Computed values

Crystal & Symmetry & Case & Functional & Remark & Result \\
\hline
Al4Cu2Rh & Cmmm & biaxially strained by +2% in the (001) plane, cell otherwise fixed & MS-PBEl & - & density of states N(E) averaged over approximately EF ± 0.2 eV 0.243 states/eV per atom \\
InPd & Pm-3m & - & rSCAN & - & density of states N(E) averaged over approximately EF ± 0.2 eV 0.315 states/eV per atom; Fermi velocity averaged over the Fermi surface 11.01 10⁵ m/s \\
VSe & P63/mmc & -2.4% (10-10) biaxial strain & r²SCAN & not the ground state & density of states N(E) averaged over approximately EF ± 0.2 eV 0.167 states/eV per atom; Fermi velocity averaged over the Fermi surface 2.856 10⁵ m/s; spin polarisation near the Fermi level 15.97 %; highest spin moment of any atom 2.671 Bohr magnetons; mean in-plane stress σ∥ (positive = tensile) -3.514 GPa \\
TaW5 & P4/mmm & -1% (001) biaxial strain & SG4 & - & density of states N(E) averaged over approximately EF ± 0.2 eV 0.395 states/eV per atom; E(ε) − E(0) 5.468 meV/atom; mean in-plane stress σ∥ (positive = tensile) -5.570 GPa \\
Mo3As & Pm-3n & using the Cr3As cell parameters & rSCAN & - & density of states N(E) averaged over approximately EF ± 0.2 eV 0.430 states/eV per atom \\
Sn3NbN & Pm-3m & - & WC & - & density of states N(E) averaged over approximately EF ± 0.2 eV 0.681 states/eV per atom \\
Bi2TiSb & Cmc21 & using the HfBi2Sb cell parameters & HSE & - & density of states N(E) averaged over approximately EF ± 0.2 eV 0.465 states/eV per atom \\
SnTi3 & Pm-3m & +0.8% (001) biaxial strain & HSE12s & doubtful: the average over energy may be far from the value at the Fermi level itself, and can even change the other way & density of states N(E) averaged over approximately EF ± 0.2 eV 0.881 states/eV per atom \\
PtNi2Ti & P4/mmm & +1.5% (001) biaxial strain & r²SCAN & doubtful: the average over energy may be far from the value at the Fermi level itself, and can even change the other way & density of states N(E) averaged over approximately EF ± 0.2 eV 0.382 states/eV per atom \\
WCrZr2N4 & C2/m & using the Zr2TiWN4 cell parameters & LDA & - & density of states N(E) averaged over approximately EF ± 0.2 eV 0.438 states/eV per atom; spin polarisation near the Fermi level 26.66 %; highest spin moment of any atom 2.333 Bohr magnetons \\
InHf2N & R-3m & - & WC & - & density of states N(E) averaged over approximately EF ± 0.2 eV 0.370 states/eV per atom \\
φ-AgIn2 & I4/mcm & +1.5% uniaxial strain along [001] & HISS & - & density of states N(E) averaged over approximately EF ± 0.2 eV 0.326 states/eV per atom \\
CmPt2 & Fd-3m & -1% uniaxial strain along [111] & rVV10 & - & density of states N(E) averaged over approximately EF ± 0.2 eV 0.482 states/eV per atom; spin polarisation near the Fermi level -1.57 %; highest spin moment of any atom 6.701 Bohr magnetons \\
Bi2Ga2S5 & P-3m1 & - & r2SCAN+rVV10 & - & density of states N(E) averaged over approximately EF ± 0.2 eV 0.145 states/eV per atom \\
TlGeTe3 & P21/m & at 0.5 GPa & LDA & doubtful: the cells may differ in a second way, such as a distortion that only some of them made, so their differences needn't come from the stated change & density of states N(E) averaged over approximately EF ± 0.2 eV 0.451 states/eV per atom \\
Pb2Pd2Sr & P4/nmm & using the SrPd2Sn2 cell parameters & optB86b-vdW & - & density of states N(E) averaged over approximately EF ± 0.2 eV 0.524 states/eV per atom \\
CuZr2AsP & P3m1 & at 7.5 GPa & HSE & - & density of states N(E) averaged over approximately EF ± 0.2 eV 0.380 states/eV per atom \\
ZnTiMg & P4/nmm & - & GGA-PBEsol & - & density of states N(E) averaged over approximately EF ± 0.2 eV 0.686 states/eV per atom; VRH shear modulus G 42.86 GPa; E_VRH 106.7 GPa; C11 99.17 GPa; C12 56.33 GPa; C13 52.39 GPa \\
PdV5 & P4/mmm & +0.8% (001) biaxial strain & OFR2 & - & density of states N(E) averaged over approximately EF ± 0.2 eV 1.090 states/eV per atom \\
SrMg2Hg2 & I4/mmm & - & GGA-PBEsol & - & density of states N(E) averaged over approximately EF ± 0.2 eV 0.538 states/eV per atom \\
Sc6In2N & Fm-3m & +3% biaxial strain in the (111) plane & r2SCAN-L & - & density of states N(E) averaged over approximately EF ± 0.2 eV 1.057 states/eV per atom; E(ε) − E(0) 18.09 meV/atom; mean in-plane stress σ∥ (positive = tensile) 4.942 GPa \\
InHf4C2Sb & P-6m2 & at 5 GPa & TPSS & doubtful: the average over energy may be far from the value at the Fermi level itself, and can even change the other way & density of states N(E) averaged over approximately EF ± 0.2 eV 0.327 states/eV per atom \\
AlScMg2 & I4/mmm & using the Mg2ScZn cell parameters & GGA-PBEsol & - & density of states N(E) averaged over approximately EF ± 0.2 eV 0.566 states/eV per atom \\
Pb2V3HfC2 & P3m1 & - & GGA-PBEsol & - & density of states N(E) averaged over approximately EF ± 0.2 eV 0.619 states/eV per atom \\
HgSnSTe & I-4m2 & on the lattice of PbSnSTe & r²SCAN & - & density of states N(E) averaged over approximately EF ± 0.2 eV 0.310 states/eV per atom \\
SnWSe4 & Cm & - & r²SCAN & - & density of states N(E) averaged over approximately EF ± 0.2 eV 0.355 states/eV per atom \\
TaHfSe3Te & P3m1 & - & HSE & - & density of states N(E) averaged over approximately EF ± 0.2 eV 0.396 states/eV per atom \\
FeTlH6 & R-3 & - & SCAN & not the ground state & density of states N(E) averaged over approximately EF ± 0.2 eV 0.419 states/eV per atom; spin polarisation near the Fermi level -71.88 %; highest spin moment of any atom 2.131 Bohr magnetons \\
AuMgAs & P63/mmc & - & sX-LDA & doubtful & density of states N(E) averaged over approximately EF ± 0.2 eV 0.148 states/eV per atom \\
BaRhCoSn2 & P4/nmm & - & HISS & doubtful & density of states N(E) averaged over approximately EF ± 0.2 eV 0.441 states/eV per atom \\
GaRhV3Nb3 & R3 & - & GGA-PBEsol & - & density of states N(E) averaged over approximately EF ± 0.2 eV 1.214 states/eV per atom \\
NiZr2Si2 & Immm & - & vdW-DF & - & density of states N(E) averaged over approximately EF ± 0.2 eV 0.726 states/eV per atom \\